Calculated properties

tetragonal Cr-Fe-Pd compound CrFe₅Pd₂ (I4/mmm); DFT (PBEsol) (remark: doubtful); G_VRH: 102.9 GPa; Hill-averaged Young's modulus: 257.8 GPa; C11: 243.2 GPa; C12: 122.1 GPa; C13: 140.2 GPa; C33: 284.9 GPa
rhombohedral RuPd₃GeSi₃ (R3); MACE-MPA-0 (machine-learned potential); G_VRH: 49.18 GPa; Hill-averaged Young's modulus: 127.3 GPa; C11: 169.5 GPa; C12: 67.15 GPa; C13: 66.82 GPa; C33: 189.7 GPa
triclinic C₁₈H₁₀Cl₂O₂Se₂ (P1̄); MACE-MPA-0+D3(BJ) (machine-learned potential); G_VRH: 5.44 GPa; Hill-averaged Young's modulus: 14.83 GPa; polycrystalline Poisson's ratio ν (Hill average): 0.363
cubic cesium neptunium chloride (Cs₂NpCl₆) (Fm3̄m); MACE-MPA-0+D3(BJ) (machine-learned potential); G_VRH: 6.09 GPa; Hill-averaged Young's modulus: 15.24 GPa; C11: 16.33 GPa; C12: 7.16 GPa; C44: 7.36 GPa; polycrystalline Poisson's ratio ν (Hill average): 0.251